{"formula": "unsupported (-111) nanosheet comprising 6 cationic layers of m-Hf0.5Zr0.5O2 (P21/c)", "case": "Hf and Zr in alternate planes, with 2 H2O taken up on each face, doped with 1 Si for Hf per 44 Å² cell, dopants in the second cation layer at the face with the higher vacuum level before doping", "xc": "r2SCAN on r2SCAN+rVV10 geometries", "remark": "the same calculation in r2SCAN+rVV10 missed its lab check", "segregation energy from the film's middle (negative if favorable) [eV per Si]": -0.363}